First-principles data

PBE segregation energy in McLean's isotherm run on Cu–0.18% Nb with a grain size of 200 nm and Σ5(100) twist grain boundaries finished: grain-interior solute concentration = 0.144 at%
PBE segregation energy in McLean's isotherm run on Cu with 0.11% Zr, 120 nm grains and Σ5(100) twist boundaries finished: grain-interior solute concentration = 0.050 at%
VASP (PBEsol) with Borisov's relation run on Cu with 0.8% Sn, 200 nm grains and Σ5(310) boundaries finished: grain-interior solute concentration = 0.744 at%, energy change on segregation = -0.757 eV, log10 lifetime (h) = 2.09
PBE segregation energy in McLean's isotherm run on copper alloyed with 0.225% titanium and having 30 nm grains with Σ5(310) boundaries finished: grain-interior solute concentration = 0.000 at%